First-principles data

We ran PBE0-D3(BJ)/SMD//B3LYP-D4 on the aqueous cleavage of the Si-O bond of Si(OH)3-OH by OH⁻ (3 further explicit waters, etchant at 1 mol/L, associative path) (remark: this method missed its lab check) and found that its Gibbs free energy of association of the separated reactants into the reactant complex at 25 °C is -9.0 kJ/mol, its Gibbs free energy of the first transition state (Si-O bond formation) relative to the separated reactants at 25 °C is 45.2 kJ/mol, its free energy of the adduct intermediate relative to the isolated reactants at 25 °C is 18.8 kJ/mol, its Gibbs energy of the Si–O cleavage transition state (TS2) at 25 °C measured from the reactants at infinite separation is 41.9 kJ/mol and its Gibbs free energy change from the separated reactants to the product complex at 25 °C is -13.9 kJ/mol. When aqueous In-O scission with H2PO4⁻ as the etching species (In(OH)2(H2O)-OIn(OH)2(H2O) cluster for In2O3) (3 added explicit waters, c(etchant) = 1 mol/L, via initial addition of the new group to the metal) is calculated with PBE0-D3(BJ)/SMD//B3LYP-D4 (remark: this method missed its lab check; includes the metal's uptake of water; the metal may hold too few waters; forms with a further bridge, which can be much lower, were left out), the Gibbs free energy of association of the separated reactants into the reactant complex at 25 °C is -44.9 kJ/mol, the Gibbs free energy of the first transition state (In-O bond formation) relative to the separated reactants at 25 °C is -32.3 kJ/mol, the ΔG(INT1) at 25 °C relative to separated reactants (scissile bond intact, incoming non-water ligand coordinated to the metal) is -82.0 kJ/mol, the G_rel of the second TS (H transfer and In–O bond formation, 25 °C, zero at the isolated reactants) is -78.3 kJ/mol, the Gibbs free energy of the second intermediate (bond intact, new non-water ligand on the metal) relative to the separated reactants at 25 °C is -80.8 kJ/mol and the G_rel of the 3rd TS (In-O bond-breaking step, T = 25 °C, zero at isolated reactants) is -38.7 kJ/mol.